transition-state theory on optB88-vdW//r2SCAN+rVV10 run on amorphous Si3N4 film surface with NH2 and NH site densities of 4.3 and 4.3 nm⁻², respectively, tris(tert-butoxy)(hydroxy)silane adsorbed, supercell area of 1.16 nm² (remark: not checked against measurements; crowded by its periodic images; one patch of a glass that a learned potential made; the slab has a lower form) finished: Arrhenius activation energy of molecular desorption (250 °C) = 1.60 eV, log10 of the rate constant of molecular desorption in s⁻¹ (150 °C) = 0.6, log10 of the rate constant of molecular desorption in s⁻¹ (250 °C) = 4.2, log10 of the rate constant of molecular desorption in s⁻¹ (350 °C) = 6.7, log10 of the rate constant of molecular desorption in s⁻¹ (450 °C) = 8.4
DFT-HSE06 run on F_i in a-In-Ga-Zn-O (In:Ga:Zn = 2:1:1), fluoride site in the -1 state, F–cation distances 1.99 Å (Ga) and 2.19 Å (In), EF at the CB edge, ref. ½F2 (remark: a learned potential made the glass; not checked against measurements; one site in one model) finished: formation energy (charge -1) = -2.92 eV
scalar-relativistic CCSD(T) run on scandium–antimony neutral-atom pair in isolation, ΔE = E_pair − ΣE_atom, lowest electronic state identified (remark: not checked against measurements) finished: interaction energy (0.25 Å apart) = 10969.1 eV, interaction energy (0.3 Å apart) = 7135.4 eV, interaction energy (0.35 Å apart) = 4811.4 eV, interaction energy (0.4 Å apart) = 3378.3 eV, interaction energy (0.45 Å apart) = 2454.5 eV, interaction energy (0.5 Å apart) = 1836.3 eV
HSE06//r2SCAN+rVV10 run on initially bare α-quartz SiO2(0001), closed by siloxane bridges, after adsorbing 2.8 HF per nm², 1.44 nm² cell (remark: a rebuilt layer, which a real surface needn't reach) finished: highest occupied level of the slab's upper half (relative to vacuum) = -9.72 eV, lowest unoccupied level of the slab's upper half (relative to vacuum) = -1.64 eV
r2SCAN+rVV10 run on XeF2 adsorbed on 4H-SiC(0001), with one H on each top Si atom, coverage 1.02 per nm², reacted: split into Xe (unbound), HF (with H from the surface, unbound) and F (on Si), 2 Xe-F bonds opened (remark: not checked against measurements; other products may be lower) finished: reactive adsorption energy from the gas (negative if exothermic) = -5.93 eV
DFT-HSE06 run on zinc-blende SiGe, H–B complex (H_i–B_Ge), ordered alloy, -1 charge state, total spin 1/2, near-C3v symmetry (remark: this charge is never the stable one; probably depends on the cell's size) finished: net spin on all the B atoms = 0.11 electrons, net spin on all the Ge atoms = 0.22 electrons, net spin on all the H atoms = 0.07 electrons, net spin on all the Si atoms = 0.60 electrons
r2SCAN ΔSCF on r2SCAN+rVV10 geometries run on a-InGaZnO4 functionalized with OH at 6.9 groups/nm², Cl atom (in ClMoO2; bonded to Mo) of reacted MoO2Cl2 (split into ClMoO2 (on O) and Cl (on Ga)), coverage 0.86 × 10¹⁴ cm⁻² (remark: its lab check passed, but had no case like this; one small patch, and a learned potential made the glass; the surface is metastable, as it has a lower form; other products may be lower) finished: core-level Cl 2p3/2 binding energy (from the vacuum level of the adsorbate-free surface, calibrated to one measured line) = 204.48 eV
HSE06 on r2SCAN+rVV10 geometries run on free-standing (010) slab of monoclinic (P21/c) Hf0.5Zr0.5O2 with 6 cation layers, cations ordered in alternating Hf and Zr planes, 2 H2O per surface, in-plane cell area 27 Å² (remark: not checked against measurements; sensitive to the arrangement of H; the k-mesh can miss a band edge) finished: electron affinity (from the bulk band edge, mean of both faces) = 1.38 eV
DFT-PBEsol run on B1 MgO with 2 substitutional Be on the Mg sublattice per 16-formula-unit supercell, one quasi-random cell, (111) film clamped to the lattice of NbN, space group P1, pseudocubic axes a ≤ b ≤ c (remark: not checked against measurements) finished: lattice constant a = 4.285 Å, lattice constant b = 4.291 Å, lattice constant c = 4.330 Å, volume per formula unit = 19.85 Å³, largest deviation of a cell angle from 90° = 3.0 degrees
rev-vdW-DF2 run on OH* + * → H* + O* on Al/Sc-terminated Al3Sc(111), with * a surface site (remark: not checked against measurements) finished: reaction energy (each species adsorbed separately) = -1.12 eV
ωB97M-V/C-PCM//B3LYP-D4 run on H3O⁺-mediated Si–O bond hydrolysis in Si(OSiH3)3–OSiH3 (SiO2 cluster model) in aqueous solution, associative pathway, 3 additional explicit waters, etchant concentration 1 mol/L (remark: this method missed its lab check; probably too high, as the hydronium must stay beside the bond) finished: Gibbs energy of the reactant complex relative to the separated reactants (25 °C) = 50.5 kJ/mol, Gibbs energy of the first intermediate relative to the separated reactants (adduct, 25 °C) = 109.3 kJ/mol, Gibbs energy of the second transition state relative to the separated reactants (H transfer, 25 °C) = 103.9 kJ/mol, Gibbs energy of the second intermediate relative to the separated reactants (adduct, 25 °C) = 89.3 kJ/mol, Gibbs energy of the third transition state relative to the separated reactants (Si-O breaks, 25 °C) = 93.4 kJ/mol, Gibbs energy of the product complex relative to the separated reactants (25 °C) = 69.8 kJ/mol
r2SCAN+rVV10 run on wurtzite GaN with La on 8.33% of the cation sites, (0001) film at -2% biaxial strain, one quasi-random Ga44La4N48 cell, uniform polarization reversal through the layered hexagonal structure finished: volume per cation site (at the transition state) = 25.56 Å³, c/a ratio (at the transition state) = 1.830, calculated band gap (at the transition state) = 1.48 eV
r2SCAN+rVV10 run on Ga-doped wurtzite Al0.75Sc0.25N with Ga on 8.33% of cation sites, film orientation (0001), +1% biaxial strain, Al32Sc12Ga4N48 simulation cell, one quasi-random structure (remark: not checked against measurements) finished: lattice constant a = 3.256 Å, lattice constant c = 4.974 Å
DFT-r2SCAN run on amorphous ternary oxide containing indium and gallium in a mole ratio of 1 to 1, O atom (bonded to 2 In and 1 Ga; 3.50 Å from the defect) at an O vacancy (charge 0; the missing O was bonded to 1 In and 2 Ga; nearest metals Ga at 1.6 Å, In at 2.2 Å, Ga at 3.1 Å, Ga at 3.7 Å and In at 3.8 Å) (remark: not checked against measurements; a learned potential made the glass; with the core hole its sign may differ) finished: initial-state O 1s binding-energy shift (relative to its element's mean in the defect-free film) = 0.08 eV, initial-state O 1s binding-energy shift (relative to the same atom without the defect) = 0.04 eV
LAK on r2SCAN geometries run on amorphous ternary oxide containing gallium and zinc in a mole ratio of 1 to 2, O atom (bonded to 2 Ga and 2 Zn; 3.09 Å from the defect) at an O vacancy holding one H (charge +1; as H on metal; the missing O was bonded to 2 Ga and 1 Zn; nearest metals Ga at 1.8 Å, Zn at 1.9 Å, Zn at 2.5 Å, Ga at 3.2 Å and Zn at 3.6 Å) (remark: such values missed their lab check; a learned potential made the glass; includes a lasting rearrangement of the glass) finished: quadrupole coupling C_Q of ¹⁷O = 1.39 MHz
r2SCAN+rVV10 run on amorphous TiO2 with 4.1 OH per 100 Å² of surface, reaction Ti(NMe2)4 → Ti(NMe2)3* + NMe2* (Ti(NMe2)4 = tetrakis(dimethylamido)titanium), supercell area of 1.46 nm² (remark: one patch of a glass that a learned potential made) finished: Ti-O distance at the transition state (a bond that the reaction forms) = 2.19 Å, N-Ti distance at the transition state (a bond that the reaction forms) = 1.98 Å, Ti-N distance at the transition state (a bond that the reaction breaks) = 2.77 Å, lower bound on the transition state's imaginary frequency = 32 cm-1
ωB97M-V//ωB97X-D3(BJ) run on BCl3(PH3) → BCl3 + PH3 (gas phase) (remark: not checked against measurements) finished: bond dissociation energy at 0 K = 0.16 eV
r2SCAN+rVV10 run on amorphous Ta2O5 with 4.7 OH per 100 Å² of surface, reaction SiMe2(NMe2)2 → SiC6H18N2(H)* (in which the surface's O-H bond parts, with what it took from the surface in brackets; SiMe2(NMe2)2 = bis(dimethylamino)dimethylsilane), supercell area of 1.27 nm² (remark: not checked against measurements; one patch of a glass that a learned potential made; the slab has a lower form) finished: reaction energy (from the separated reactants to the adsorbed products) = -1.58 eV
rev-vdW-DF2 on r2SCAN+rVV10 geometries run on Si4O5N2 with an amorphous structure, one CO molecule (remark: not checked against measurements; a learned potential made the glass; for the intact gas, which may also react with the glass; in some cells a lower site may be missing) finished: solution energy at the lowest site (from the free gas, negative if bound, median over 5 cells) = -0.07 eV
rev-vdW-DF2 run on the reaction AlHI* → AlH* + I* on Cu(111) (remark: this method missed its lab check; an adsorbate has partly split) finished: activation barrier from the adsorbed reactant = 0.04 eV
optB88-vdW//rev-vdW-DF2 run on dissociation step *Ti(HBr)NBr2 → *TiNBr2 + *HBr on the (100) facet of TiN terminated by both N and Ti (remark: the same calculation in rev-vdW-DF2 missed its lab check; a bond is so stretched that an adsorbate may be little more than its pieces; freeing the products takes more than this barrier; a reactant or product has no intact minimum) finished: activation barrier from the adsorbed reactant = 0.03 eV
optB88-vdW//rev-vdW-DF2 run on CHC(ads) → CH(ads) + C(ads) on mixed-terminated (Al/Ir) IrAl(110) (remark: the same calculation in rev-vdW-DF2 missed its lab check) finished: activation barrier from the adsorbed reactant = 2.09 eV
DFT-r2SCAN run on amorphous Ga-Zn oxide (Ga:Zn = 1:1), O atom (bonded to 2 Ga and 2 Zn; 2.43 Å from the defect) at interstitial H (charge -1; as a hydroxyl; nearest metals Ga at 2.4 Å, Zn at 2.4 Å, Zn at 2.7 Å, Zn at 3.1 Å and Zn at 3.2 Å) (remark: such values missed their lab check; a learned potential made the glass; metals trap two of the electrons, and in HSE06 such forms are almost never as stable as charge +1; includes a lasting rearrangement of the glass) finished: quadrupole coupling C_Q of ¹⁷O = 1.73 MHz, field-gradient asymmetry η = 0.78
optB88-vdW on rev-vdW-DF2 geometries run on α-Al2O3(0001) hydroxylated to 15.3 bridge-bonded OH per nm², ordered monolayer of the silanetriol C8H20O3Si (O-H* + R-Si(OH)3 → O-Si(OH)2R* + H2O, R = octyl), 3.41 molecules per square nanometre, with 2 in the computational cell (remark: not checked against measurements; the silanes aren't cross-linked) finished: reaction energy per molecule (from the uncoated surface and the gas, negative if favourable) = -1.31 eV